Simulation summary

[r2SCAN+rVV10] otherwise H-covered Si(001)-2×1, reaction SiH2CH3* + H* → SiH2* + CH4(g) (elimination from an adsorbed fragment; the group's CH3 leaves with the other site's H) at neighbouring atoms of two dimers in one row (Si-SiH2CH3 and Si-H), 2.36 nm² cell (remark: the path's product lies well above the lowest): change in the reaction energy on including ZPE, with the products fully separated = -0.01 eV